First-principles data

crystal	symmetry	method	remark	mixing energy relative to PbTi₂SnO₆ and PbAl₂SnO₆ in the Amm2 structure [meV atom⁻¹]
PbTiAlSnO₆	Pm, monoclinic	PBEsol	doubtful: the cell and its end members may not have kept one structure	56.48